optB88-vdW//rev-vdW-DF2 predicts that the reaction CH3OH* → CH3O* + H* on Rh(211) precovered with 1.7 acac per nm² (1.78 nm² cell, acac: acetylacetonate) (remark: the same calculation in rev-vdW-DF2 missed its lab check on clean surfaces' barriers; the barrier may be too high, as the path starts above the reactants' lowest state) has an activation barrier from the adsorbed reactant of 0.87 eV and a reverse activation barrier from the separately adsorbed products of 1.15 eV. RPBE//rev-vdW-DF2 gives the surface dissociation step Hf(NH3)F4* + * → Hf(NH2)F4* + H* on Hf/N-terminated HfN(100) an activation barrier from the adsorbed reactant of 1.20 eV. r2SCAN+rVV10//rev-vdW-DF2 gives the reaction Al(N(CH3)2)3* → Al(N(CH3)2)2* + N(CH3)2* on Al-terminated θ-CuAl2(001) precovered with 3.8 N(CH3)2 per nm² (supercell area of 1.83 nm²) (remark: the same calculation in rev-vdW-DF2 missed its lab check on clean surfaces' barriers; the surface itself rearranges; the layer rearranges into a higher form than its reference, and a lower one may exist) an activation barrier from the adsorbed reactant of 0.65 eV, an energy of the transition state relative to the gas-phase reactant of -0.09 eV and an energy of the transition state less that on the clean surface, both relative to the gas of 1.74 eV. r2SCAN+rVV10//rev-vdW-DF2 predicts that the reaction CH3CHCH2* → CH3CCH2* + H* on Al-terminated Ni2Al3(10-11) (remark: the same calculation in rev-vdW-DF2 missed its lab check) has an activation barrier from the adsorbed reactant of 1.28 eV and an energy of the transition state relative to the gas-phase reactant of -0.38 eV. r2SCAN+rVV10//rev-vdW-DF2 gives dissociation of adsorbed C2H4 into CH2CH* and H* on Al-terminated ZrAl3(110) (D0₂₃ structure) (remark: the same calculation in rev-vdW-DF2 missed its lab check) an activation barrier from the adsorbed reactant of 1.25 eV and an energy of the transition state relative to the gas-phase reactant of 0.18 eV. RPBE//rev-vdW-DF2 gives the bond scission (CH3)2NNH2(a) → CH3N(CH2)NH2(a) + H(a) on Mo(110) with an ethylbenzene adlayer of 1.7 molecules/nm² (1.75 nm² cell, PhEt: ethylbenzene) (remark: the search may have missed a lower arrangement of the layer; the reactant is unbound in this method, so this means little) an activation barrier from the adsorbed reactant of 0.45 eV. rev-vdW-DF2 gives IrF6(a) → IrF5(a) + F(a) on the Ir(211) surface with a preadsorbed silicon density of 3.7 atoms/nm² (supercell area of 1.09 nm²) (remark: this method missed its lab check on clean surfaces' barriers; it may split as it lands; further bonds break past the saddle) an activation barrier from the adsorbed reactant of 0.00 eV. r2SCAN+rVV10//rev-vdW-DF2 predicts that the dissociation of adsorbed Ru(CH2CHCHCH2)(CO)3 into adsorbed Ru(CH2CHCHCH)(CO)3 and H on CH2CHCHCH2-precovered Ru(0001) (1.9 CH2CHCHCH2 per nm²) (supercell area of 1.59 nm²) (remark: the same calculation in rev-vdW-DF2 missed its lab check on clean surfaces' barriers; a ligand is bound by another atom than usual) has an activation barrier from the adsorbed reactant of 0.29 eV. optB88-vdW//rev-vdW-DF2 gives the reaction Ni(iPr-dad)2* → Ni(iPr-dad)* + iPr-dad* on Ni/Si-terminated NiSi(111) precovered with 1.3 N(CH3)2 per nm² (1.54 nm² cell, iPr-dad: 1,4-diisopropyl-1,4-diazabutadiene) (remark: the same calculation in rev-vdW-DF2 missed its lab check on clean surfaces' barriers; the barrier may be too high, as the path starts above the reactants' lowest state; DFT didn't follow the whole path) an activation barrier from the adsorbed reactant of 0.78 eV. optB88-vdW//rev-vdW-DF2 predicts that the reaction (CH3)3CN* → CH3C(CH2)(CH3)N* + H* on Si-terminated tetragonal MoSi2(112) precovered with 7.3 N per nm² (1.24 nm² cell) (remark: the same calculation in rev-vdW-DF2 missed its lab check on clean surfaces' barriers; the surface itself rearranges; an adsorbed state may be short-lived; the layer has a lower arrangement that the search missed; may include a further rebuilding of the surface) has an activation barrier from the adsorbed reactant of 1.82 eV. RPBE//rev-vdW-DF2 gives the reaction Al(EtCp)Cl* → Al(EtCp)* + Cl* on Al-terminated NiAl(100) (remark: an adsorbate's ring lies on the surface, and has nearly left its metal) an activation barrier from the adsorbed reactant of 0.40 eV. RPBE//rev-vdW-DF2 predicts that *SiH3CH3 → *SiH2CH3 + *H on Mo5Si3(110) (Si-terminated) (remark: the barrier may be too low, as DFT didn't follow the whole path; it probably has a faster way to split) has an activation barrier from the adsorbed reactant of 0.02 eV and an energy of the transition state relative to the gas-phase reactant of -0.47 eV. RPBE//rev-vdW-DF2 predicts that the reaction Al(N(CH3)2)2(acac)* → Al(N(CH3)2)(acac)* + N(CH3)2* on Al/Cu-terminated η2-CuAl(001) (axes b < c < a) (acac: acetylacetonate) has an activation barrier from the adsorbed reactant of 0.35 eV and an energy of the transition state relative to the gas-phase reactant of -0.37 eV. r2SCAN+rVV10//rev-vdW-DF2 gives the surface reaction Al(CH3CH(CH2)CH3)(Me-amd)(ads) → Al(Me-amd)(ads) + CH3CH(CH2)CH3(ads) on RuAl(110) (Al/Ru termination) (Me-amd: N,N'-dimethylacetamidinate) (remark: the same calculation in rev-vdW-DF2 missed its lab check; the slab's lower magnetic state isn't used) an activation barrier from the adsorbed reactant of 0.36 eV. rev-vdW-DF2 predicts that SiH3N(CH3)2* → N(CH3)2* + SiH3* on silicon-terminated C54-TiSi2(111) with 4.4 preadsorbed CH3CH(CH3)O/nm² (supercell area of 1.36 nm²) (remark: this method missed its lab check on clean surfaces' barriers; the surface itself rearranges; the layer rearranges into a lower form than its reference; an adsorbed state may be short-lived; it may split as it lands; the layer has a lower arrangement that the search missed; counts from the reactant's rearranged layer; the top may be too high, as its layer is in a higher form than the reactant's; the search may have missed a lower arrangement of the layer) has an activation barrier from the adsorbed reactant of 3.01 eV. RPBE//rev-vdW-DF2 predicts that the surface dissociation step SiFI* + * → SiF* + I* on Co/Si-terminated CoSi2(110) has an activation barrier from the adsorbed reactant of 0.16 eV.